Computed values

LAK on r2SCAN geometries predicts that an O atom (bonded to 1 In, 1 Ga and 1 Zn at 1.83 to 2.17 Å) (the higher in coupling of 2 such) in InGaZnO<sub>4</sub> in the amorphous phase (no defects, quench #4) (remark: such values missed their lab check; a learned potential made the glass) has a quadrupole coupling C_Q of ¹⁷O of 5.05 MHz.